Simulation summary

SrBPO5 in P3121 | r2SCAN | net magnetization: 0.00 μB per atom
B7 F2 N5 O2 in P21 | r2SCAN+rVV10 | net magnetization: 0.00 μB per atom
Ca3 Ge2 Li4 N6 in C2/m | r2SCAN | bulk modulus K: 99 GPa
Ge3 O8 Si1 in Cmmm, start: HSE06 | G0W0@HSE06 | smallest direct quasiparticle gap from G0W0 on top of HSE06: 5.76 eV | minimum direct gap minus fundamental gap (G0W0 on HSE06): 0.00 eV
TlP (thallium phosphide) in P-3m1 | r2SCAN+rVV10 | net magnetization: 0.00 μB per atom
Al2 N1 in P3m1 | r2SCAN | volume per atom: 12.7 Å³/atom
Pd2AuAl in P4/mmm, (001) surface | r2SCAN | F adsorption energy (r2SCAN): 0.22 eV
As4 Be1 Cd1 Sn2 in I-42m, (112) slab | r2SCAN+rVV10 (remark: may be polar) | surface energy per unit area: 0.93 J m⁻²
Ge3 O1 Si1 in P3 | r2SCAN | calculated bandgap energy: 0.61 eV
GeSe in R-3m | r2SCAN+D4 | net magnetization: 0.00 μB per atom
Al1 Co3 Ir4 in P4/mmm, (112) slab | r2SCAN | r2SCAN energy change on adsorption of H2O without dissociation: -0.50 eV
Al2 Cu1 Ga1 O10 Si2 in Pca21 | r2SCAN | ρ_calc: 3.87 g/cm³ | E_compound − E_competing phases: 59 meV atom⁻¹ | cohesive energy: 5.76 eV per atom
Cs1 F3 In1 in Fm-3m | r2SCAN | ΔHf: -2.73 eV per atom
Al2 O9 Te3 in P63/m | derived from HSE06, and from the study of self-trapping (r2SCAN+rVV10, with the carrier's self-interaction removed), with any spin-orbit correction | calculated Eg (incl. any SOC shift) − STH level depth: 2.96 eV
In1 La8 in I4/mmm | r2SCAN | volume per atom: 35.7 Å³/atom
anatase hafnium oxide | HSE06 | calculated minimum direct band gap: 6.39 eV; vs observed: HfO2 (phase not stated): smallest direct gap = 5.9 eV